Calculated properties

Formula & Space group & experiment & Theory & Remark & E$_f$ [eV per atom] \\
\hline
D019 Zr$_3$Al & - & - & PBEsol & - & -0.3 \\
Ni2SeTe & R3m & - & PBE+D3(BJ) & - & -0.2 \\
Cd3Se2Te & P63mc & - & r2SCAN & - & -0.7 \\
W$_2$S$_3$Te & Pmn2$_1$ & - & r2SCAN+D3(BJ) & - & -0.7 \\
AlB$_3$Sb$_3$As & R3m & - & PET-OMAD-S+D3(BJ) (machine-learned potential) & - & 0.4 \\
In2SeS & P63mc & - & LAK & doubtful: it includes the strain energy of another functional's geometry & -0.8 \\
ZrTiSi$_2$ & Pmc2$_1$ & - & LDA & - & -0.9 \\
HfTiMo2Si4 & Pmm2 & - & PET-OMAD-S (machine-learned potential) & - & -0.4 \\
YSc$_4$N$_5$ & I4/m & - & PBEsol & - & -2.0 \\
rutile-type iridium(IV) oxide & - & formation enthalpy -240.2 kJ/mol & MACE-MPA-0 (machine-learned potential) & - & -0.9 \\
Ir$_4$C & Pm$\bar{3}$m & - & PBE & - & 0.7 \\
rock-salt SrS & Fm-3m & formation enthalpy -472.4 kJ/mol (298 K) & r2SCAN & doubtful: it includes the strain energy of another functional's geometry & -2.4 \\